| formula | space group | system | method | result |
|---|---|---|---|---|
| AuPSe | Pnma | - | r2SCAN | formation enthalpy -0.02 eV atom⁻¹ |
| stannite-type HgCu<sub>2</sub>GeTe<sub>4</sub> | - | - | HSEsol | net magnetization 0.00 μB per atom |
| trigonal SnSb<sub>2</sub>Te<sub>3</sub> | No. 164 | - | r2SCAN+rVV10 | net magnetization 0.00 μB per atom |
| α-Pd<sub>3</sub>Mg | - | (114) surface | r2SCAN | E<sub>ad</sub> (intact H<sub>2</sub>S, r2SCAN) -0.71 eV |